compound  symmetry  case  theory  remark  result
rock-salt HfC  -  (110) facet, 6.6 Å film  PBE  -  electronic DOS in a window of about ±0.2 eV centered on the Fermi energy 0.265 states/eV per atom
CoWP  Pnma  (010) surface, 7.4 Å film  rev-vdW-DF2  -  electronic DOS in a window of about ±0.2 eV centered on the Fermi energy 0.952 states/eV per atom
Sn2SiC  R3m  (11-20) surface, 7.7 Å film  PBE  -  electronic DOS in a window of about ±0.2 eV centered on the Fermi energy 0.328 states/eV per atom
YCu  -  (110) film, about 7 Å thick, with Sc for the outermost Y  LDA  -  electronic DOS in a window of about ±0.2 eV centered on the Fermi energy 1.120 states/eV per atom
Ag₂Ni₃Sn₂  Cm, monoclinic  -  PBEsol  -  electronic DOS in a window of about ±0.2 eV centered on the Fermi energy 0.618 states/eV per atom
RuIr₅  C2/m, monoclinic  (010) facet, 16.2 Å film  r²SCAN  -  electronic DOS in a window of about ±0.2 eV centered on the Fermi energy 0.985 states/eV per atom
rock-salt ZrC  Fm-3m  -  PBE  -  electronic DOS in a window of about ±0.2 eV centered on the Fermi energy 0.153 states/eV per atom; average band velocity magnitude at EF 5.619 10⁵ m/s
vulcanite (CuTe)  Pmmn  sheet, 3 layers  vdW-DF-cx  -  electronic DOS in a window of about ±0.2 eV centered on the Fermi energy 0.348 states/eV per atom
Cu₂NI  C2, monoclinic  (100) facet, 9.4 Å film  PBEsol  doubtful: the average over energy may be far from the value at the Fermi level itself, and can even change the other way  electronic DOS in a window of about ±0.2 eV centered on the Fermi energy 0.364 states/eV per atom
HfZr  R-3m, rhombohedral  (10-10) facet, 3.7 Å film  PBE  -  electronic DOS in a window of about ±0.2 eV centered on the Fermi energy 1.684 states/eV per atom
Pd₄S  P-42₁c, tetragonal  (100) facet, 10.4 Å film  PBE  -  electronic DOS in a window of about ±0.2 eV centered on the Fermi energy 0.870 states/eV per atom
LiAu3  -  (111) film, about 9 Å thick  PW91  doubtful  electronic DOS in a window of about ±0.2 eV centered on the Fermi energy 0.302 states/eV per atom
C40 TaSi2  P6422  (0001) surface, 6.6 Å film  r²SCAN  -  electronic DOS in a window of about ±0.2 eV centered on the Fermi energy 0.767 states/eV per atom
Ni₂MnGa  I4/mmm, tetragonal  (100) facet, 7.5 Å film  r²SCAN  -  electronic DOS in a window of about ±0.2 eV centered on the Fermi energy 0.562 states/eV per atom; DOS spin polarization near EF -21.84 %; largest on-site spin moment 4.043 μ_B
Ni₂B  I4/mcm, tetragonal  (101) facet, 6.5 Å film  PBE+rVV10L  -  electronic DOS in a window of about ±0.2 eV centered on the Fermi energy 0.677 states/eV per atom
Fe₃CoPdNi  Amm2, orthorhombic  -  LDA  -  electronic DOS in a window of about ±0.2 eV centered on the Fermi energy 0.941 states/eV per atom; DOS spin polarization near EF -27.52 %; largest on-site spin moment 2.648 μ_B